Calculated properties

Calculations on the (110) face of Au3 Mg8 Sn2 (Cmmm, no. 65) (7.6 Å thin film) with N12-SX yield a computed electronic band gap of 0.00 eV.
With r2SCAN meta-GGA, we obtain for the neutral H interstitial in Cu2 Hg1 I4 (P-42m, no. 111) (28-atom supercell, elemental reference states) a ΔE$_f$ of 1.06 eV.
Calculations on V2 W1 (Fd-3m, no. 227) with HISS yield a DOS within ~0.4 eV of E$_F$ of 0.380 states/eV per atom.
Calculations on a neutral Se vacancy (site 1 of 4) in TaW2MoSe8 (P-6m2) (36-atom cell, from the pure elements) with r2SCAN+rVV10 yield a ΔE$_f$ of 3.31 eV.
With DFT (PBEsol), we obtain for a Mn-for-Ni substitution (9-fold site) in a sheet of Ni2 Ta1 Te3 (1/12 substitution) a DOS within ~0.4 eV of E$_F$ of 0.567 states/eV per atom, an electron spin polarization in an energy window around E$_F$ of -4.46 %, a net spin magnetic moment per cell of 3.212 Bohr magnetons and a maximum spin magnetic moment on a single atom of 2.673 Bohr magnetons.
With HSE06 hybrid DFT, we obtain for the (010) face of Hg5 Se1 Te4 (Cm, no. 8) (6.8 Å thin film) an E$_{vac}$ − E$_{VBM}$ of 5.38 eV.
Calculations on neutral interstitial Ba in Ba4 S2 Sb1 (P2$_1$/m, no. 11) (28-atom simulation cell) with HISS yield a DOS within ~0.4 eV of E$_F$ of 0.422 states/eV per atom.
Calculations on a neutral In-on-Au antisite defect (next to 2 Au, 2 In and 4 Sb) in Au2 In1 Sb1 (Pm, no. 6) (32-atom simulation cell) with HSE06 hybrid DFT yield a DOS within ~0.4 eV of E$_F$ of 0.331 states/eV per atom.
With r2SCAN+D4, we obtain for Ag1 Mg1 Sr1 (Pnma, no. 62) a DOS within ~0.4 eV of E$_F$ of 0.548 states/eV per atom.
With mBJ, we obtain for an In-for-Nb substitution in fergusonite LaNbO$_4$ (C2/c, no. 15) (1/4 substitution) a net spin magnetic moment per cell of 2 Bohr magnetons and a maximum spin magnetic moment on a single atom of 0.768 Bohr magnetons.
Calculations on the (10-10) face of Ga5 Ir1 Zr3 (P-62m, no. 189) (11.5 Å thin film) with r2SCAN meta-GGA yield a γ$_{surf}$ of 1.49 J m⁻².
Calculations on Co4 Ni2 Pt1 (Cm, no. 8) with PET-OMat-S (machine-learned potential) yield an average volume per atom of 11.8 Å³/atom.
Calculations on the (010) face of Na1 Ni1 O2 (Pmmn, no. 59) (11.3 Å thin film) with r2SCAN meta-GGA (remark: doubtful: a missing or small moment may come from starting with too little spin, or none) yield a γ$_{surf}$ of 0.24 J m⁻².
With r2SCAN meta-GGA, we obtain for As12 Be3 Ge1 Si5 Zn3 (P1, no. 1) (remark: doubtful) an electron band mass of 0.60 mₑ.
With HSE06 hybrid DFT, we obtain for neutral interstitial O in Ba1 O6 Pt1 Ru1 (P312, no. 149) (27-atom supercell, elemental reference states) (remark: doubtful: it includes the strain energy of another functional's geometry) a ΔE$_f$ of 0.48 eV.
With DFT (PBEsol), we obtain for the (0001) face of Mo3 Rb1 Se3 (P6$_3$/m, no. 176) (8.9 Å thin film) a γ$_{surf}$ of 0.96 J m⁻².
With r2SCAN meta-GGA, we obtain for In1 Sn4 Ti4 Tl3 (Cm, no. 8) an average distance from In to its 12 nearest neighbors of 3.200 Å and an average distance from Tl to its 12 nearest neighbors of 3.204 Å.
Calculations on As substituting for S in Ag2HgSnS2Se2 (C2) (1 in 8) with r2SCAN meta-GGA yield a substitution energy of 1.20 eV.
With DFT (PBEsol), we obtain for a W-for-Mo substitution in Mo2 Na1 O8 Rb3 (P-3m1, no. 164) (1/6 substitution) a substitution energy of -0.54 eV.
With DFT (PBEsol), we obtain for the (100) face of Gd1 K1 O3 Pd1 (C2/m, no. 12) (18.8 Å thin film) an E$_{vac}$ − E$_{VBM}$ of 3.20 eV.
Calculations on the (100) face of Ge1 K1 N1 O1 (Pca2$_1$, no. 29) (5.7 Å thin film) with HSE06 hybrid DFT yield an E$_{vac}$ − E$_{VBM}$ of 4.83 eV.
Calculations on the (100) surface of SrCuNiP2 (I-4m2) (8.0 Å film) with DFT (PBEsol) yield a γ$_{surf}$ of 1.14 J m⁻².
With r2SCAN+D3(BJ)-ATM, we obtain for a Cl-for-O substitution in Ba2 Ir1 O6 Zn1 (Fm-3m, no. 225) (1/18 substitution) (remark: not the ground state) a net spin magnetic moment per cell of 8 Bohr magnetons and a maximum spin magnetic moment on a single atom of 1.297 Bohr magnetons.
With r2SCAN+SOC, we obtain for the neutral C interstitial in Ge2 La1 Rh1 Zn1 (I-4m2, no. 119) (25-atom supercell, elemental reference states) (remark: doubtful: it includes the strain energy of another functional's geometry) a ΔE$_f$ of 2.83 eV.
With r2SCAN+rVV10, we obtain for S2 Sc2 Te1 (Cm, no. 8) a computed electronic band gap of 0.31 eV.
Calculations on a neutral Si vacancy defect (site 3 of 3) in C5 Si3 Ti1 W1 (P3m1, no. 156) (40-atom simulation cell) with r2SCAN meta-GGA yield an average outward relaxation of the first-neighbor shell around the defect of 0.202 Å and a maximum change in position of a host atom of 0.265 Å.
With PET-OMat-S (machine-learned potential), we obtain for Ag substituting for Mg in SrMgAl4 (P-3m1) (1 in 9) a substitution energy of 0.32 eV.
With AK13, we obtain for a neutral Au-on-Rh antisite defect in Au1 O2 Rh1 (P6$_3$/mmc, no. 194) (32-atom simulation cell) a net spin magnetic moment per cell of 1.992 Bohr magnetons and a maximum spin magnetic moment on a single atom of 0.770 Bohr magnetons.
With r2SCAN meta-GGA, we obtain for a 2D sheet of Ag1 Cl3 Co1 an a-axis lattice constant of 3.760 Å, a lattice parameter b of 6.350 Å and a thickness t measured between outermost atomic centres of 7.970 Å.
With r2SCAN+rVV10, we obtain for a neutral P vacancy defect in P3 S1 Sc8 Te3 (R-3m, no. 166) (30-atom supercell, elemental reference states) a ΔE$_f$ of 4.41 eV.
With r2SCAN meta-GGA, we obtain for the (11-20) face of Mg1 Rh4 Zn3 (R-3m, no. 166) (4.2 Å thin film) a nearest-neighbor distance averaged over all atoms of 2.568 Å, a vertical distance between the film's topmost and bottommost nuclei of 2.921 Å and a shortest interatomic distance of 2.547 Å.
Calculations on a neutral Li vacancy in K2Li2HfSe4 (C2/m) (27-atom cell) with r2SCAN meta-GGA yield a maximum change in position of a host atom of 0.194 Å.